crystal; space group; system; theory; remark; result
the gas-phase ion-pair formation e⁻ + GeO → Ge⁺ + O⁻ + e⁻; -; -; B2GP-PLYP-D3(BJ)//ωB97X-D3(BJ); not checked against measurements; thermodynamic threshold energy at 0 K 13.14 eV
MoAl4; Cm; r2SCAN structure, axes c < a < b; r2SCAN+SOC; -; ⟨v_F⟩ 3.05 ×10⁵ m/s
clean Ge(001)-2×1 with +1.5% in-plane biaxial strain; -; "reaction Si2H6(g) → SiH3* + SiH3* (dissociative adsorption; the two halves go to facing atoms of two dimer rows) at whichever two nearby dimer atoms give the lowest path (bare Ge and bare Ge), lateral cell area of 2.64 nm²"; r2SCAN+rVV10; "this method missed its lab check on barriers; a lower path may exist"; "transition-state energy relative to the adsorbed state 0.95 eV; E_TS relative to separated reactants 0.40 eV; effective energy barrier (largest climb from any state to any later state on the path) 0.95 eV"
clean (11-20) surface of GaN; -; reaction Sc (adatom) + Ga (top layer) → Sc (top layer) + Ga (adatom) (incorporation of an adatom), lateral cell area of 1.14 nm²; r2SCAN+rVV10; "not checked against measurements; includes a rearrangement of the surface"; incorporation energy E_inc, negative for favourable incorporation -2.10 eV
pre-reaction complex of the gas-phase addition MoO2Br2 + HCHO → Mo(HCOO)(OH)Br2; -; spin singlet; PW6B95-D3(BJ)//ωB97X-D3(BJ); not checked against measurements; ΔH(298 K) relative to separated reactants -28.2 kJ/mol
unsupported 5-cation-layer HfO2 (211) slab cleaved from the antipolar Pbca phase; -; hkl for a 10.0 × 5.2 × 5.0 Å cell, ε_biax = +1.5%, bare; r2SCAN+rVV10; not checked against measurements; "surface energy γ (mean of both faces, relative to the equally strained crystal) 1.7 J/m²; excess energy over the strain-free bulk monoclinic polymorph (P21/c) 533.4 meV per cation; energy of the equally strained parent crystal relative to the unstrained bulk monoclinic (P21/c) phase 43.6 meV per cation; magnitude of the vacuum potential step across the slab 0.00 eV"
the gas-phase reaction Co(iPr-dad)2 → Co(iPr-dad) + iPr-dad; -; iPr-dad: 1,4-diisopropyl-1,4-diazabutadiene; optB88-vdW//PBE0-D3(BJ); "not checked against measurements; a ground state's spin is unsure"; enthalpy change for the reaction at 298 K 316.3 kJ/mol
Si(001)-(2×1) surface terminated with hydrogen except at the reaction site; -; band of the antisymmetric deformation of SiH3 bonded to Ge (4 modes per cell) at the reacting site after the step Si2H6(g) → SiH3* + SiH3* (at neighbouring atoms of two dimers in one row (bare Ge and bare Ge)), A_cell = 2.4 nm²; r2SCAN+rVV10; the product may have lower forms; "harmonic vibrational frequency of the band's lowest mode 931 cm⁻¹; harmonic wavenumber of the highest mode in the band 943 cm⁻¹; harmonic wavenumber for polarization perpendicular to the surface 943 cm⁻¹; harmonic wavenumber for an electric field parallel to the surface 935 cm⁻¹"
Hf0.5Zr0.5O2:Sb (Pca2₁, 18.8% cation-site substitution, 4.69% of O sites vacant for charge balance); -; cell and ions relaxed to zero stress, single Hf13Zr13Sb6O61 SQS cell, single-domain state, 1 along the long axis, 3 along P measured from the fluorite phase; HSE06; not checked against measurements; "elastic constant C11 228 GPa; elastic constant C22 272 GPa; elastic constant C33 291 GPa; elastic constant C23 85 GPa; elastic constant C13 51 GPa; elastic constant C12 76 GPa"
GaAl7N8; Cm, #8; cobalt in an interstitial position, ordered alloy; r2SCAN with HSE06 band edges; "a lower state may be missing; such peaks were too low in GaN"; emission peak energy for radiative hole capture in charge state 0 2.64 eV
gaseous Si(OCH3)2(CH2CH2CH3)(OSiH2OSiH2OSiH2OSiH2OCH3); -; -; ωB97X-D3(BJ); -; electric dipole magnitude 1.14 D
a-SiO2 with a surface OH coverage of 4.1 per nm²; -; "reaction WF6 → WF5* + F* at a full inhibitor layer of (dimethylamino)trimethylsilane (bound by SiMe3(NMe2) + H* → SiC3H9* + C2H7N; 2.8 per nm²), 1.45 nm² periodic slab, gas held at 10 Pa"; transition-state theory on r2SCAN+rVV10; "not checked against measurements; from a constrained structure, not a true saddle; includes a rearrangement of the surface; one patch of a glass that a learned potential made; the slab has a lower form; with estimated vibrations"; "log₁₀ of the Arrhenius prefactor for the surface reaction starting from the adsorbed state, in s⁻¹, at 400 °C 10.6; log10 of the first-order rate constant for reaction of the adsorbed species, in s⁻¹, at 400 °C 5.3"
cleavage of one H atom from adsorbed CNH2 to form CNH* and H* on the Sc/Si termination of ScSi(010) (axes chosen so that c < a < b); -; -; harmonic transition-state theory on rev-vdW-DF2; this method missed its lab check on barriers; base-10 logarithm of the per-site reverse rate constant in s⁻¹ at 300 °C and unit coverages -0.3
the reactant complex of the gas-phase addition MoO2Cl2 + CH3OH → MoO(CH3O)(OH)Cl2; -; singlet; r2SCAN-D4//ωB97X-D3(BJ); not checked against measurements; ΔH(298 K) relative to separated reactants -44.4 kJ/mol
sinoite (Si2N2O); -; fluorine-for-oxygen substitution, charge -1, atom: N with 3 Si at 1.70 to 1.94 Å, 2.6 Å from the defect; r2SCAN ΔSCF; such values missed their lab check; "N 1s core-level binding energy shift from the defect-free crystal -1.39 eV; N 1s initial-state CLS vs. defect-free bulk -1.08 eV; ΔE_B(N 1s) due to final-state effects (vs. the pristine host) -0.31 eV"
amorphous SiOₓ with x = 1.5 (modelled as Si44O66); -; reaction Si-O + HF → Si-F + H-O of one molecule with one Si-O bond, at one 1.65 Å bond picked for a low transition state, with the attacked Si bonded to 3 O and 1 Si, and the leaving O to 2 Si at an angle of 136° to the bond; r2SCAN+rVV10; "this method missed its lab check on reaction energies; the glass is a bond-switching model"; "reaction Gibbs energy at 25 °C and 1 bar partial pressure of each gas 0.18 eV; reaction Gibbs energy at 400 °C and 1 bar partial pressure of each gas 0.72 eV; reaction Gibbs energy at 900 °C and 1 bar partial pressure of each gas 1.41 eV"
the gas-phase dissociation TiCpH → TiCp + H; -; -; PBE0-D3(BJ)//ωB97X-D3(BJ); "not checked against measurements; a ground state's spin is unsure"; bond dissociation energy (BDE) at 0 K 3.03 eV
zinc-blende SiC (3C, F-43m) with 6.25% Sb substitution on the C sublattice (3.0×10²¹ dopants/cm³); -; non-SOC calculation, ordered array of neutral impurities, host at its undoped r2SCAN lattice constants; LAK on r2SCAN geometries; not checked against measurements; height of the Fermi level above the conduction band bottom in the undoped crystal with the same free-electron density and a uniform neutralising background 0.952 eV
clean Ge(100)-p(2×2) with buckled dimers vs. amorphous SiO2 with 4.1 OH/nm²; -; initial uptake of B2H6 with no inhibitor, under 10 Pa of precursor; transition-state theory on r2SCAN+rVV10 (no better than guessing on published processes); "this method missed its lab check on sticking probabilities; first steps on ideal surfaces, not a film's selectivity; one patch of a glass that a learned potential made; the limits are for a further step that takes 1 s or no time; the slab has a lower form; this approach missed its lab check on selectivity"; "lower bound on log10 of the uptake rate on bare germanium relative to SiO2 at 400 °C 1.6; lower bound on log10 of the uptake rate on bare germanium relative to SiO2 at 500 °C -0.2; lower bound on log10 of the uptake rate on bare germanium relative to SiO2 at 600 °C -1.6; upper bound on log10 of the ratio of the uptake rate on bare Ge to that on SiO2 at 400 °C 3.9; upper bound on log10 of the ratio of the uptake rate on bare Ge to that on SiO2 at 500 °C 3.6; upper bound on log10 of the ratio of the uptake rate on bare Ge to that on SiO2 at 600 °C 3.3"
Mg-Ti co-doped wurtzite GaN with 8.33% Mg and 8.33% Ti on the cation sites; -; (0001) thin film under +2% biaxial strain, one quasirandom Ga40Mg4Ti4N48 supercell; r2SCAN+rVV10; this method missed its lab check; "high-frequency dielectric constant perpendicular to the c axis 5.75; ε∞ (E ∥ c) 5.90"
4H-SiC; P63mc; K on C's site, on the 2b site with 4 Si neighbours at a mean 1.88 Å; HSE06; -; lowest stable defect charge state -2 e
HfZrO4; Pc, #7; germanium-for-hafnium substitution, polar orthorhombic phase, Hf and Zr in alternate (001) planes, charge -1, spin 1/2, about C1 symmetry, nucleus: Hf with 7 O at 2.07 to 2.26 Å, 3.49 Å from the atom with the most spin; DD-PBE0 on HSE06 geometries; this charge is never the stable one; net spin within the atom's Voronoi cell 0.007 electrons
loss of a neutral Al atom on electron ionization of gaseous Al(CF3) to leave CF3⁺ and 2 free electrons; -; -; B2GP-PLYP-D3(BJ)//ωB97X-D3(BJ); not checked against measurements; thermodynamic threshold energy at 0 K 12.07 eV
gas-phase reaction Si(iBu)F3 → SiHF3 + Me2C=CH2; -; -; PBE0-D3(BJ); not checked against measurements; "ΔH^‡(298 K), single step 292.4 kJ/mol; entropy change from reactants to transition state at 298 K and 1 bar, one step -14 J/(mol K)"
antipolar Pbca-HfO2 with 18.8% of the host cations replaced by yttrium and 4.69% of the oxygen sites left vacant to compensate; -; σ = 0, single SQS configuration, Hf26Y6O61; r2SCAN+rVV10; a more distorted form of the stress-free antipolar phase is lower; "effective coordination number of yttrium 6.6; average bond length l_av of Y 2.280 angstrom; effective coordination number of hafnium 6.5; average bond length l_av of Hf 2.124 angstrom; effective coordination number of oxygen 3.4; average bond length l_av of O 2.143 angstrom"
CaNiGa2; Cmcm; r2SCAN structure, axes a < c < b; r2SCAN + Boltzmann transport with a constant relaxation time; this method missed its lab check on Hall coefficients for a constant mean free path; "low-field ordinary Hall constant at 295 K for a field applied along the a direction (positive if hole-like) 0.004 ×10⁻¹⁰ m³/C; ordinary low-field Hall coefficient R_H for B ∥ b at 295 K (negative for electrons) 2.86 ×10⁻¹⁰ m³/C; ordinary weak-field Hall coefficient at 295 K with the field along the c axis (negative for electron-like carriers) -0.121 ×10⁻¹⁰ m³/C; 295 K ordinary Hall coeff. (low field, avg. over directions, − for electrons, + for holes) 0.913 ×10⁻¹⁰ m³/C"
NBN/Mo(110); -; -; rev-vdW-DF2; -; "net QTAIM charge on the adsorbate -1.90 e; work function shift on adsorption at 1 adsorbate per 1.12 nm² 0.03 eV; highest unscaled harmonic adsorbate frequency ω_max 1193 cm⁻¹"
non-crystalline In–Ga–Zn oxide with [In]:[Ga]:[Zn] = 2:1:1; -; "Ga atom (bonded to 4 O; to 5 O without the defect; 2.50 Å from the defect) at an O vacancy (charge +2; the missing O was bonded to 2 Ga and 1 Zn; nearest metals Zn at 2.0 Å, Ga at 2.2 Å, Ga at 2.3 Å, Ga at 2.5 Å and Ga at 3.3 Å)"; r2SCAN; "not checked against measurements; a learned potential made the glass; without the cell's charged background, about 0.2 eV higher per unit of positive charge; with the core hole its sign may differ"; "Ga 1s binding energy shift in the initial-state approximation, relative to the Ga mean in the pristine film 0.66 eV; initial-state ΔBE(Ga 1s) vs. the same atom without the defect 0.43 eV"
a-InGaZnO4 (low density, 4.75 g/cc); -; nearest metal to an H on metal at interstitial H (charge -1); LAK ΔSCF on r2SCAN geometries; "not checked against measurements; a learned potential made the glass; without the cell's charged background, about 0.2 eV higher per unit of positive charge; some sites aren't minima in HSE06; some sites include a lasting rearrangement of the glass; most sites probably have a lower form"; "minimum In 3d core-level shift (CLS) across 10 In sites, referenced to the mean In binding energy in the defect-free film -0.59 eV; In 3d chemical shift with respect to the average In 3d binding energy in the defect-free film, highest of 10 sites where that atom is indium 0.56 eV; average In 3d binding energy of the 6 sites bonded to 4 O and 1 H minus the average for In in the defect-free film -0.20 eV; average In 3d binding energy of the 3 sites bonded to 5 O and 1 H minus the average for In in the defect-free film -0.10 eV"
reaction Rh(CH2CCH2)* → Rh* + CH2CCH2* on Si-terminated MnP-type RhSi(011) (axes b < a < c); -; -; r2SCAN+rVV10//rev-vdW-DF2; this method puts whole depositions too far uphill; energy of reaction with all species adsorbed separately 0.58 eV
Ga-doped Σ3 (111)[1-10] symmetric tilt grain boundary of fcc Cu; -; 0.66 nm² per solute atom; PBEsol; only its sign in r2SCAN was checked against measurements; Rice-Wang strengthening energy per solute atom (positive = strengthening, negative = embrittling), solute in its most stable site on either fracture surface -0.47 eV
bare NiAl(110); -; reaction MoO2Cl2 → MoO2Cl* + Cl*, 0.92 nm² cell; r2SCAN+rVV10; not checked against measurements; E(adsorbed products) − E(separated reactants) -2.76 eV